With r²SCAN, we obtain for Sn on Ga's site at the perfect screw dislocation in GaAs [F-43m] (Burgers vector 1/2⟨110⟩, line along ⟨110⟩, core structure: glide set, reconstructed with a double period, one defect per 16.0 Å of line) a distance between tin and its closest atom in the bulk, charge +1 of 2.60 Å and a net charge on the tin atom from Löwdin population analysis, for the bulk defect with total charge +1 of 0.50 e.
Calculations on a single Sn impurity in OSG (SiCOH) with a CH3/Si ratio of 1 (q = 0, average of the lowest-energy sites of the cells) with r²SCAN (remark: this method missed its lab check; the glass is a bond-switching model) yield a separation of the tin atom from its closest neighbor of 1.79 Å.